Simulation summary

GGA-PBEsol predicts that scandium aluminate [R3c] has a density of 4.084 g/cm³, a mean distance to the nearest neighbour of 1.913 Å, a lattice constant a of 5.070 Å, a lattice constant c of 13.14 Å and a mean distance from the Sc site to its 6 nearest neighbours of 2.126 Å. As measured, ScAlO3 (perovskite, Pnma) has a density of 4.28 g/cm³.